Task: estimate the rVV10 result for Ca2MnI6 (P-31m, No. 162) (remark: doubtful).
Answer: hole effective mass mh* harmonically averaged over directions 0.945 m₀

Task: estimate the HLE17 result for Sr3PSb (Pmmn, No. 59).
Answer: hole effective mass mh* harmonically averaged over directions 0.912 m₀

Q: What does DFT (r2SCAN) give for Ga2Al3As3Sb2 (I-4m2, No. 119)?
A: The hole effective mass mh* harmonically averaged over directions is 0.185 m₀.

Task: estimate the DFT (LDA) result for Na3WO3F3 (R3) (remark: doubtful).
Answer: hole effective mass mh* harmonically averaged over directions 8.146 m₀

Task: estimate the DFT (LDA) result for a sheet of SrI2 (R-3m) (2 layers).
Answer: hole effective mass mh* harmonically averaged over directions 2.212 m₀

Task: estimate the DFT (r2SCAN) result for BeHg4Te5 (I-4) (remark: doubtful: the gap is so narrow that the bands may be inverted).
Answer: hole effective mass mh* harmonically averaged over directions 0.065 m₀

Task: estimate the vdW-DF-C09 result for W2SnS5Te (Cm, No. 8) (remark: doubtful: the gap is so narrow that the bands may be inverted).
Answer: hole effective mass mh* harmonically averaged over directions 0.509 m₀

Task: estimate the DFT (PBEsol) result for HgMg2CdTe4 (Cm, No. 8).
Answer: hole effective mass mh* harmonically averaged over directions 0.157 m₀ and mixing energy relative to HgCd3Te4 and HgMg3Te4 in the R3m structure 1.713 meV atom⁻¹

Task: estimate the TASK result for Al2S2Te (C2/m, No. 12).
Answer: hole effective mass mh* harmonically averaged over directions 0.382 m₀

Task: estimate the TM result for a sheet of Sb2Se3 (P21/c) (1 layer).
Answer: hole effective mass mh* harmonically averaged over directions 0.408 m₀

Task: estimate the PBEsol+D3(BJ) result for Ca3PClIBr (Pmmm).
Answer: hole effective mass mh* harmonically averaged over directions 0.317 m₀, G_VRH 26.99 GPa, E_Hill 66.75 GPa, highest Gamma-point phonon wavenumber of the calculated cell 284.3 1/cm, ν_VRH 0.237 and longitudinal wave speed cL in a polycrystal 4.828 km s⁻¹

Task: estimate the MS0 result for BaSnO2 (Pmmn, No. 59).
Answer: hole effective mass mh* harmonically averaged over directions 1.917 m₀

Q: What does TASK give for In5GaTeSe5 (Cm, No. 8)?
A: The hole effective mass mh* harmonically averaged over directions is 0.375 m₀.

Task: estimate the DFT (r2SCAN) result for Mg4As7P (P1, No. 1).
Answer: hole effective mass mh* harmonically averaged over directions 0.892 m₀, G_VRH 20.27 GPa, E_Hill 53.50 GPa, mixing energy relative to MgP2 and MgAs2 in the Pna21 structure 7.272 meV atom⁻¹, ν_VRH 0.320 and longitudinal wave speed cL in a polycrystal 4.726 km s⁻¹

Q: What does r²SCAN-L give for Cs2Mg2Zn6As5P (Fmm2, No. 42)?
A: The hole effective mass mh* harmonically averaged over directions is 0.352 m₀.

Task: estimate the DFT (LDA) result for Zn4Te3Se (R-3m).
Answer: hole effective mass mh* harmonically averaged over directions 0.361 m₀

Q: What does PBEsol+D3 give for AgGaSeS (Pc, No. 7)?
A: The hole effective mass mh* harmonically averaged over directions is 0.282 m₀.

Q: What does HISS+SOC give for Te2Se (P63mc, No. 186) (remark: doubtful)?
A: The hole effective mass mh* harmonically averaged over directions is 0.259 m₀.

Q: What does DFT (r2SCAN) give for BiAlTe3 (P21/m, No. 11)?
A: The hole effective mass mh* harmonically averaged over directions is 0.636 m₀.

Task: estimate the DFT (PBEsol) result for Ag2HgSiSTe3 (Cm).
Answer: hole effective mass mh* harmonically averaged over directions 0.144 m₀

Task: estimate the DFT (r2SCAN) result for MgZn2WN4 (I-42m, No. 121) (remark: doubtful).
Answer: hole effective mass mh* harmonically averaged over directions 0.880 m₀

Task: estimate the TASK result for MgP2 (Pna21, No. 33).
Answer: hole effective mass mh* harmonically averaged over directions 1.064 m₀

Q: What does DFT (r2SCAN) give for Ag2Al6As3PTe4 (Fmm2, No. 42)?
A: The hole effective mass mh* harmonically averaged over directions is 0.681 m₀ and the mixing energy relative to AgAl3As2Te2 and AgAl3P2Te2 in the P-4m2 structure is 0.794 meV atom⁻¹.

Q: What does rev-vdW-DF2 give for a sheet of Sn2PtS6 (C2/m) (1 layer)?
A: The hole effective mass mh* harmonically averaged over directions is 0.506 m₀.

Task: estimate the TASK result for FeWO4Cl (P4/nmm, No. 129) (remark: not the ground state; doubtful).
Answer: hole effective mass mh* harmonically averaged over directions 3.686 m₀

Task: estimate the r²SCAN+D3(BJ)-ATM result for Sr2SiO4 (Fddd, No. 70) (remark: doubtful).
Answer: hole effective mass mh* harmonically averaged over directions 2.174 m₀

Task: estimate the DFT (r2SCAN) result for a 2D form of Pb4S2TeSe.
Answer: hole effective mass mh* harmonically averaged over directions 0.423 m₀ and ΔE_mix vs. isostructural 2D Pb2SSe and 2D Pb2STe 2.350 meV atom⁻¹

Task: estimate the WC result for GaBiV2O8 (P-1, No. 2) (remark: doubtful).
Answer: hole effective mass mh* harmonically averaged over directions 1.451 m₀

Q: What does r²SCAN+D3(BJ) give for BaGa2Se4 (Cccm, No. 66)?
A: The hole effective mass mh* harmonically averaged over directions is 0.700 m₀.

Task: estimate the DFT (r2SCAN) result for Ra2GeO4 (I4/mmm, No. 139).
Answer: hole effective mass mh* harmonically averaged over directions 1.484 m₀

Q: What does DFT (r2SCAN) give for Rb2TeBr4I2 (I4/m, No. 87)?
A: The hole effective mass mh* harmonically averaged over directions is 1.175 m₀, the G_VRH is 4.75 GPa, the E_Hill is 12.43 GPa, the C11 is 17.91 GPa, the C12 is 4.44 GPa and the C13 is 8.47 GPa.

Task: estimate the r²SCAN+rVV10+SOC result for Ag2SnS2Te (Cmc21, No. 36).
Answer: hole effective mass mh* harmonically averaged over directions 0.218 m₀